{"formula": "α-cristobalite SiO2(101) with 4.9 single silanols per nm²", "case": "band of the rock of CH3 bonded to Si (mixed with the antisymmetric Si-C stretch of CH3 bonded to Si; motion of the slab's own bonds; the 3rd highest in wavenumber of 3 such; 2 modes per cell) at the reacting site before the step O-SiMe3* + SiH(NMe2)3 → O-SiH(NMe2)2* + SiMe3(NMe2) (earlier: SiMe3(NMe2) binds at O-H and loses NMe2 as HNMe2), 1.6 nm² cell", "xc": "r2SCAN+rVV10", "remark": "such values missed their lab check in r2SCAN+rVV10; less sure, as it couples to atoms that were held", "ν̃_harm of the band's lowest-wavenumber component [cm^-1]": 665, "ω_harm (highest mode of the band) [cm^-1]": 694}